Computed values

formula  case  theory  remark  binding energy E_b of the oxygen 1s level with respect to the vacuum level of the surface without adsorbates (calibrated to one measured line) [eV]  binding energy offset of the oxygen 1s photoemission peak from the substrate's own peak [eV]
silanol-terminated SiO2 (α-cristobalite, (101) face) with 4.9 single ≡Si–OH sites per nm²  surface O atom (bonded to Si, and to B of the adsorbate; 0.3 Å below the adsorbate-free surface's top heavy atom) beside the adsorbed product of the step B-O-H* + Hf(NMe2)4 → B-O-Hf(NMe2)3* + HNMe2 (earlier: BCl3 binds at O-H and loses Cl as HCl, then H2O replaces the grafted group's Cl with OH, releasing HCl (twice)), areal coverage of 0.61 per square nanometer  PBEsol ΔSCF on r²SCAN+rVV10 geometries  its lab check passed, but had no case like this; the product may have lower forms  537.91  -0.04